DFT results

compound	space group	system	functional	remark	result
TiVCl6	P-31m, No. 162	uniaxially strained by +0.8% along [0001]	vdW-DF-cx	-	mean density of states in a window of roughly ±0.2 eV centred on E_F 0.658 states/eV per atom; spin polarisation near the Fermi level 70.86 %; max. atomic spin moment m_s 1.861 μB
Al4SbAs3	P-43m, No. 215	-	GFN1-xTB (tight binding)	without LO-TO splitting	highest-frequency Γ mode without LO–TO splitting 363 cm⁻¹